First-principles data

We ran r²SCAN on Cr8Al [C2/m] and found that its V/N is 12 Å³ per atom.